Simulation summary

[r2SCAN meta-GGA] a Si dangling bond (backed by two O and one Si) with Al in place of the Si near the interface of SiO2 on Si(001) (model 2), 0.9 Å into the amorphous SiO2 from interface 1 (remark: one site in one model; the defect moves or rebonds away from this site; not checked against measurements): passivation reaction energy (negative if exothermic) exchanging atoms with fcc Al and Si (Fermi level at mid-gap of Si) = -1.45 eV